Simulation summary

pyrite-type silica by DFT-PBEsol -> lowest q = 0 optical phonon frequency ν_opt (minus sign if imaginary) 320.9 cm^-1, average ε_∞ 4.064, orientationally averaged refractive index in the long-wavelength limit 2.016, signed birefringence (n_ε − n_ω) 0.000; vs expt.: SiO2 (amorphous): electronic permittivity 2.15 (high-frequency dielectric constant); SiO2 (quartz, P3121): refractive index 1.55 (average index), size of the birefringence 0.009 (approximate value)